Task: estimate the r²SCAN+rVV10 result for a Cl atom (in Cl3Hf; bonded to Hf, and to In of the surface; one of 2 alike) of reacted HfCl4 (split into Cl3Hf (on In and O) and Cl (on In)) on bare bixbyite In2O3(111) (coverage 0.56 per nm²) (remark: other products may be lower).
Answer: d(Cl–Hf) 2.48 Å, chlorine–indium bond distance to the surface 2.76 Å and height above the topmost non-hydrogen atom of the adsorbate-free surface 1.9 Å

Task: estimate the ωB97M-V/SMD//B3LYP-D4 result for the aqueous-phase reaction of HF and H3O⁺ with the Si cluster model Si(SiH3)3-SiH3 that breaks the Si–Si bond (microsolvated by 3 additional H2O, c(preassociated etchant) = 1 mol/L, direct path without an adduct) (remark: this method missed its lab check).
Answer: E_elec(RC) rel. to isolated reactants -19.8 kJ mol⁻¹, electronic energy of the transition state relative to the separated reactants (Si-F forms, Si-Si breaks and 3 H transfers) 106.8 kJ/mol and E_el(product complex) − E_el(separated reactants) -74.1 kJ mol⁻¹

Task: estimate the r²SCAN-D4//ωB97X-D3(BJ) result for the gas-phase reaction W(OH)3F3 + H2O → W(OH)4F2 + HF (remark: the same calculation in ωB97M-V missed its lab check on transition metals' reaction enthalpies).
Answer: enthalpy of reaction at 298 K 35.5 kJ mol⁻¹

Task: estimate the HSE06 on r²SCAN geometries result for a Ga atom (bonded to 4 O; 3.40 Å from the defect) at an O vacancy holding one H (charge -1; as H on metal; the missing O was bonded to 2 Ga and 1 Zn; nearest metals Ga at 1.5 Å, Ga at 1.5 Å, Zn at 2.1 Å, Zn at 3.5 Å and Zn at 3.6 Å) in amorphous In-Ga-Zn oxide (In:Ga:Zn = 1:4:1) (remark: such values missed their lab check; a learned potential made the glass; metals trap two of the electrons, and in HSE06 such forms are almost never as stable as charge +1).
Answer: ⁷¹Ga QCC (C_Q) -29.3 MHz

Task: estimate the r²SCAN+rVV10 result for the reaction O-H* + SiF4 → O-SiF3* + HF (first ligand exchange) on hydroxylated α-Al2O3(0001) surface with 15.3 nm⁻² of bridging OH (slab area 1.37 nm² per cell).
Answer: slab HOMO energy vs. vacuum before reaction -5.57 eV, lowest unoccupied energy level of the starting slab with respect to vacuum -0.60 eV, highest occupied level of the slab relative to the vacuum level after the reaction and removal of any gaseous product -6.25 eV and lowest unoccupied eigenvalue of the final-state slab (E_vac = 0, any gas-phase product removed) -0.92 eV

Q: What does r²SCAN+rVV10 give for the etch step (*O)2SiCl2 + Cl2(g) → (*O)SiCl3 + *OCl (Cl2 breaking the Si-O back bond; once the site has reacted with 1 HCl) on OH-functionalized amorphous SiO2 at 4.1 OH/nm² (Si site with initial bond lengths Si-O 1.60, 1.61 Å and Si-Cl 2.03, 2.04 Å, breaking the 1.61 Å bond, 1.45 nm² cell) (remark: one patch of a glass that a learned potential made; one site of one small amorphous model; the surface is metastable, as it has a lower form)?
A: The slab HOMO energy vs. vacuum before the reaction step is -7.98 eV and the pre-reaction lowest unoccupied energy level of the slab with respect to vacuum is -1.63 eV.

Q: What does RPBE give for cubic AlMo3 [No. 223] (Cr3Si-type, uniaxial tension along [111], other stress components relaxed)?
A: The true stress at 25% elongation is 28.9 GPa.

Task: estimate the rev-vdW-DF2//r²SCAN+rVV10 result for the reaction Zr(py)2* + 4 F* → Zr vacancy + ZrF4(py)2(g) (py = pyridine) at a top Zr atom (originally bonded to 6 F; already out on the surface, 6.4 Å from its lattice site) on fluorinated (-111) facet of m-ZrO2 carrying 18.0 F per square nanometre (restructured surface, 1.33 nm² supercell) (remark: not checked against measurements; crowded by its periodic images; includes a rearrangement of the surface; the surface has many rebuilt forms, and lower ones may exist; the surface is metastable, as it has a lower form).
Answer: E_des(etch product) 3.20 eV

Q: What does DFT-r2SCAN give for interstitially incorporated H close to where an amorphous Al2O3 film meets bixbyite-phase In2O3(001) (1.3 Å into the bixbyite In2O3 from interface 2, bonded to 1 O at charge +1, bonded to 1 In at charge -1, Fermi level at the VBM of bixbyite In2O3, against H2 molecules) (remark: one site in one model; its depth differs with its charge; not checked against measurements)?
A: The formation energy (q = -1) is 4.22 eV.

Q: What does DFT-HSE06 give for Au substituting for Ga (Au_{Ga}) in GaAs (charge +1, spin 3/2, about C3v symmetry, nucleus: Au with 4 As at 2.51 to 2.53 Å, part of the defect and with the most spin) (remark: transition-metal guests' couplings missed their lab check; the ground state is unsure; the orbital term is left out, and may be large)?
A: The ¹⁹⁷Au hyperfine A-tensor eigenvalue closest to zero is -49.2 MHz, the middle-magnitude ¹⁹⁷Au hyperfine A-tensor eigenvalue is -52.0 MHz, the ¹⁹⁷Au principal hyperfine coupling constant of largest magnitude is -52.0 MHz and the core-polarization term of ¹⁹⁷Au A_iso is -12.8 MHz.

Q: What does DFT-HSE06 give for a Fe–Zn defect pair (Fe_{Ga}–Zn_{Ga}) in β-Ga2O3 [No. 12] (charge -1, spin 5/2, on the Ga site with 4 O at a mean 1.84 Å and the Ga site with 6 O at a mean 2.00 Å, about C1 symmetry, nucleus: O with 3 Ga at 1.86 to 2.08 Å and 1 Fe at 2.07 Å, 2.07 Å from the atom with the most spin)?
A: The oxygen-17 hyperfine interaction tensor eigenvalue closest to zero is -6.83 MHz, the ¹⁷O HFC principal value A_ii (second largest in magnitude) is -7.10 MHz, the principal component of A(¹⁷O) with the largest absolute value is -15.7 MHz and the core-polarisation term of the isotropic ¹⁷O HFCC is 2.13 MHz.

Task: estimate the rev-vdW-DF2 result for the bond-breaking step AlH(CH3)2* → AlH(CH3)* + CH3* on Al/Ni-terminated NiAl(110) with a pre-adsorbed iPr-dad layer of 1.2 nm⁻² (1.64 nm² cell, iPr-dad: 1,4-diisopropyl-1,4-diazabutadiene) (remark: this method puts whole depositions too far uphill).
Answer: energy change of the surface reaction, each species adsorbed on its own 0.36 eV

Task: estimate the r²SCAN ΔSCF result for a Ga atom (neighbours O at 1.81, 1.83, 1.87 and 1.99 Å; nearest metal In at 3.04 Å) in amorphous 3:2:1 indium-gallium-zinc oxide (quenched structure 3, no defects) (remark: not checked against measurements; a learned potential made the glass).
Answer: XPS chemical shift ΔE_b of the Ga 2p level relative to its mean in the defect-free film 0.30 eV

Task: estimate the RPBE//r²SCAN+rVV10 result for the reaction GaCl(g) → GaCl* (adsorption of a growth species) on clean InAs(001)-β2(2×4) (2.96 nm² cell) (remark: not checked against measurements).
Answer: reaction energy for adsorption (negative if exothermic) -0.48 eV

Task: estimate the DFT-PBEsol result for antimony as a solute on the (100) face of cubic Cu [No. 225] (surface: vicinal (9 -1 1) (no reconstruction), step-edge direction: [011], terrace width: 11.4 Å, coverage: 1 Sb per 7.6 Å of step) (remark: the same calculation in r2SCAN+rVV10 missed its lab check).
Answer: step binding energy (most stable step site vs. most stable terrace site, positive if the step is favored) 0.21 eV, change in step energy per unit length on moving Sb from the terrace to the step -27 meV/Å, log₁₀ of the step/terrace Boltzmann population ratio per site at 25 °C (lowest-energy site of each, dilute limit) 3.5, log₁₀ of the step/terrace Boltzmann population ratio per site at 200 °C (lowest-energy site of each, dilute limit) 2.2 and log₁₀ of the step/terrace Boltzmann population ratio per site at 400 °C (lowest-energy site of each, dilute limit) 1.5

Task: estimate the LAK with a full core hole on r²SCAN geometries result for an O atom (neighbours Ga at 1.97 Å (which has 4 O), Ga at 2.10 Å (5 O), In at 2.12 Å (6 O), In at 2.23 Å (7 O); 1.89 Å from the defect) at an O vacancy (charge +2; the missing O was bonded to 2 In and 1 Ga; nearest metals Ga at 2.0 Å, In at 2.3 Å, In at 2.5 Å, Ga at 2.7 Å and In at 3.0 Å) in amorphous indium gallium oxide with an atomic In:Ga ratio of 2:1 (broadening of 1 eV, energy axis shifted so the ZnO peak matches experiment) (remark: not checked against measurements; a learned potential made the glass).
Answer: O K-edge absorption cross section at the 1st of 2 peaks 1.27 Mb and X-ray absorption cross-section σ at the 2nd of 2 O K-edge peaks 0.64 Mb

Task: estimate the PW6B95-D3(BJ)//ωB97X-D3(BJ) result for the reactant complex of the gas-phase ligand exchange MoCp2Cl2 + AlH3 → MoHCpCl2 + AlH2Cp (singlet spin state) (remark: not checked against measurements).
Answer: enthalpy at 298 K with respect to the infinitely separated reactants -115.2 kJ mol⁻¹

Task: estimate the PBEsol ΔSCF on r²SCAN+rVV10 geometries result for a C atom (in C9H21O3Ti; bonded to H, O and 2 C; one of 3 alike) of the adsorbed product of the step O-H* + Ti(OiPr)4 → O-Ti(OiPr)3* + iPrOH on hydroxylated m-HfO2(-111) with 2.3 terminal OH, 2.3 bridging OH and 2.3 H2O per nm² (adsorbed at a surface density of 0.76 × 10¹⁴ per cm²) (remark: not checked against measurements; the product may have lower forms).
Answer: core-level C 1s binding-energy shift (relative to C bonded to H, O and 2 C in gaseous Ti(OiPr)4) -0.73 eV

Task: estimate the DFT-r2SCAN result for nitrogen vacancy near the Si3N4/Si(001) interface (0.5 Å into the Si from interface 2, total charge +2, reaction: H in the N vacancy → the vacancy + H on a nearby anion) (remark: one path at one site in one model; more than one step, with one saddle converged; only H's modes are counted; not checked against measurements).
Answer: vibrational zero-point term in the forward activation barrier for ¹H -0.028 eV, zero-point energy correction to the forward activation energy, with deuterium -0.020 eV, zero-point vibrational energy correction to the reverse activation barrier, ordinary hydrogen (¹H) -0.141 eV, change in reverse barrier height due to zero-point energy, D case -0.099 eV, ΔZPE of reaction for H 0.112 eV and zero-point energy correction to the reaction energy, with deuterium 0.079 eV

Q: What does optB88-vdW//rev-vdW-DF2 give for the surface dissociation step CH3CH2CH2C* + * → CH3CH2CHC* + H* on Al/Ru-terminated RuAl(110) (remark: the same calculation in rev-vdW-DF2 missed its lab check)?
A: The intrinsic activation energy of the surface step, from the adsorbed reactant is 0.60 eV.

Q: What does HSE06 (partly with r²SCAN force constants) + T-matrix and Boltzmann transport give for B substituting for P (B_{P}) in zincblende AlP (neutral charge state, spin moment 2 μ_B, defect density 1×10²⁰ cm⁻³) (remark: the same calculation in r2SCAN missed its lab check; leaves out scattering by the defect's spin or reorientation; rough, as its electronic state depends on the k-points; rough, as an atom is too loosely held to be harmonic)?
A: The reduction in lattice thermal conductivity at room temperature is 64 % and the increase in thermal resistivity at room temperature is 17 m K/kW.

Task: estimate the DFT-r2SCAN result for an In atom (neighbours O at 2.07, 2.07, 2.08, 2.09 and 2.18 Å; nearest metal Zn at 3.22 Å; 2.63 Å from the defect) at interstitial H (charge +1; as a hydroxyl; nearest metals Zn at 2.4 Å, In at 2.6 Å, In at 2.7 Å, In at 2.7 Å and Zn at 3.0 Å) in amorphous In-Zn oxide (In:Zn = 2:1) (remark: not checked against measurements; a learned potential made the glass; includes a lasting rearrangement of the glass; without the cell's charged background, about 0.2 eV higher per unit of positive charge; with the core hole its sign may differ).
Answer: initial-state contribution to the In 1s binding energy shift from the average over In atoms in the defect-free film -0.23 eV and In 1s binding energy shift without final-state effects, relative to the same atom in the absence of the defect 0.27 eV

Task: estimate the rev-vdW-DF2 result for an atomic N overlayer on Mo(111) (nitrogen coverage 9.7 nm⁻²) (remark: this method missed its lab check on pure metals; the layer reconstructs the surface, and other reconstructions may be lower).
Answer: mean adsorption energy per adsorbed N atom with respect to gaseous NH3 minus 3/2 H2, negative = exothermic -0.57 eV

Q: What does binary-encounter-Bethe (BEB) theory on G0W0 levels//ωB97X-D3(BJ) give for gaseous B(CH2SiMe3)Cl2 (name: dichloro(trimethylsilylmethyl)borane) (remark: not checked against measurements)?
A: The 12 eV total electron ionisation (EI) cross-section is 0.428 Å², the 15 eV total electron ionisation (EI) cross-section is 2.95 Å², the 20 eV total electron ionisation (EI) cross-section is 8.95 Å², the 30 eV total electron ionisation (EI) cross-section is 17.2 Å², the 50 eV total electron ionisation (EI) cross-section is 23.4 Å² and the 70 eV total electron ionisation (EI) cross-section is 24.4 Å².

Q: What does RPBE ΔSCF on r²SCAN+rVV10 geometries give for an F atom (in F3S, which has no bond to the surface; bonded to S; F-S 1.58 Å; one of 2 alike) of reacted SF6 (split into F3S (with no bond to the surface) and 3 × F (on Al)) on bare Al(111) (coverage 0.91 per nm²) (remark: its lab check passed, but had no case like this; other products may be lower; a charge-transfer final state, so the main line may lie higher)?
A: The BE(F 1s) relative to the Fermi edge with single-line experimental calibration is 686.39 eV.

Task: estimate the r²SCAN+rVV10 result for the band of the wag of CH2 bonded to two C (mixed with the C-C stretch of CH2 bonded to two C; C-C stretch of CH bonded to two C and Ru; the lower in wavenumber of 2 such; one mode per cell) at the reacting site after the step Ru(chd)(CO)3 → Ru(chd)(CO)2* + CO (chd = 1,3-cyclohexadiene) on (0001) face of beta-Si3N4 carrying 6.0 NH2 sites and 6.0 NH sites per nm² (supercell cross-section 1.5 nm²) (remark: such values missed their lab check in r2SCAN+rVV10; the product may have lower forms).
Answer: band position (harmonic approximation) 1268 cm^-1

Q: What does LC-ωPBE-D3(BJ)/SMD//B3LYP-D4 with no outer waters give for the aqueous conversion of [Sn(NH2OH)(H2O)4]²⁺ (roughly square pyramidal, singlet, ligand bound by 1 O on N, protonated at amine N) to [Sn(NH2OH)(H2O)3]²⁺ (seesaw, singlet, ligand bound by 1 O on N, protonated at amine N) (balanced by liquid water; ligand, in any protonation state: hydroxylamine) (remark: not checked against measurements)?
A: The standard Gibbs energy change at 25 °C is -4.1 kJ mol⁻¹.

Q: What does r²SCAN with semicore states give for an O atom (bonded to 1 In and 3 Zn at 1.95 to 2.29 Å) in amorphous indium zinc oxide with an atomic In:Zn ratio of 1:5 (quenched structure 6, no defects) (remark: such values missed their lab check; a learned potential made the glass)?
A: The ¹⁷O quadrupolar coupling constant C_Q is -2.90 MHz.

Q: What does harmonic transition-state theory on optB88-vdW//rev-vdW-DF2 give for the dissociation of adsorbed SiH4 into adsorbed SiH3 and H on I-covered, Si-terminated tetragonal MoSi2(112) (6.5 I nm⁻²) (cell cross-section 1.24 nm^2) (remark: the same calculation in rev-vdW-DF2 missed its lab check on clean surfaces' barriers; the surface itself rearranges; the layer has a lower arrangement that the search missed)?
A: The log10 of the rate constant of the forward reaction in s⁻¹ at 200 °C is -3.4, the log10 of the rate constant of the forward reaction in s⁻¹ at 300 °C is -0.9 and the log10 of the rate constant of the forward reaction in s⁻¹ at 400 °C is 0.9.

Task: estimate the PBEsol ΔSCF on r²SCAN geometries result for a vacancy of O next to interstitial H in HfSiO4 [I41/amd] (charge -3, atom: Si with 1 H at 1.75 Å, 3 O at 1.76 to 1.79 Å and 1 Hf at 2.52 Å, 1.2 Å from the defect) (remark: such values missed their lab check; the frozen core may make Si's shifts 10 to 20% too large).
Answer: Si 2p binding energy shift with respect to the pristine bulk -3.01 eV

Task: estimate the r²SCAN+rVV10 result for the band of the C-H stretch of CH3 bonded to N (the 3rd highest in wavenumber of 3 such; one mode per cell) at the reacting site after the step SiMe3* → SiMe2* + Me* (earlier: SiMe3(NMe2) dissociates at its bond to NMe2) on bare (0001)-oriented Ru (supercell cross-section 1.0 nm²) (remark: the product may have lower forms).
Answer: ⟨d⟩ of the stretching bonds 1.111 Å and interatomic force constant along the bond axis, from the Cartesian Hessian 24.5 eV/Å²

Task: estimate the DFT-r2SCAN result for an O atom (bonded to 2 Hf at 2.12 to 2.23 Å and 2 Zr at 2.14 to 2.18 Å; 2.8 Å from the defect's centre; 4.2 Å into the orthorhombic Hf0.5Zr0.5O2 from the electrode's outer plane that the polarization points towards) at interstitial N (1.5 Å outside the electrode's outer plane that the polarization points towards) in a stack of TiN(111)/Hf0.5Zr0.5O2 (orthorhombic)/TiN(111) + 5.6 O/nm² (remark: one small model of the interface; the oxide has a head-to-head domain wall; includes a wider rearrangement of the stack).
Answer: Bader charge on O in the ground state -1.35 e